Calculations on Sc3RuC4 (Immm) with r²SCAN yield a C11 of 262 GPa, a C12 of 147 GPa, a C13 of 86.3 GPa, a C22 of 396 GPa, a C23 of 134 GPa and a C33 of 388 GPa.